HSE run on Ni2Ga2Al (P-3m1) finished: calculated band gap = 0.0 eV
GGA-PBEsol run on Hf2BSe (R3m, #160), cell parameters taken from Hf2CSe finished: calculated band gap = 0.0 eV
PET-MAD-S 1.6 (machine-learned potential) run on Pb3SnS2Se2 (Cmmm, #65), 4 GPa (remark: without LO-TO splitting) finished: ω_max(Γ) = 235 cm^-1
GGA-PBEsol run on Sc2InAlN4 (Cm) finished: V/N = 11 Å³/atom
r²SCAN run on SnGeSi4 (P3m1, #156) finished: E_f = 0.1 eV per atom
r²SCAN run on InGa2AlP4 (P3m1, #156) finished: calculated E_g^dir = 1.434 eV
TPSS run on PdPt2Sb2 (R-3m) finished: density of states N(E) averaged over approximately E_F ± 0.2 eV = 0.367 states/eV per atom
r²SCAN+D3(BJ) run on HfZr4S3Se7 (P3m1, #156) finished: electron effective mass m* = 0.58 mₑ
HSE run on Ga5N4P (Imm2, #44) finished: min. optical phonon freq. at Γ (imag. as negative) = 108.8 cm^-1
GGA-PBEsol run on Ta2CrMn2Fe (C2/m, #12) finished: aggregate compressional wave velocity V_P = 5.478 km s⁻¹, v_t (polycrystal) = 2.731 km s⁻¹, elastic Debye temperature θ_D = 389.7 K
HSE run on dicalcium germanide (Fm-3m, #225), -0.75% (001) biaxial strain finished: calculated E_g^dir = 1.028 eV
HSE run on Y2AsO2 (I4/mmm) finished: V/N = 18 Å³/atom